First-principles data

Compound & Symmetry & Case & experimental value & Functional & Result \\
\hline
D019 MoRh3 & P63/mmc & (0001) surface & - & r²SCAN & adsorption energy of whole H2O in r2SCAN -0.76 eV \\
In₂GaAs₃ & I-4m2 & - & - & r²SCAN+rVV10 & surface energy of the lowest termination of the easiest face 0.71 J/m² \\
Ba24PoTe15O72 & P3m1 & - & - & r²SCAN & density 6.33 g/cm³; energy above competing phases 3 meV/atom; cohesive energy 4.72 eV/atom \\
CdAl₂O₄ (cadmium aluminate) & R3m & ISPIN = 1 & CdAl2O4 (phase not stated): formation enthalpy -458.8 kcal/mol (298 K) & r²SCAN & formation energy -2.65 eV per atom \\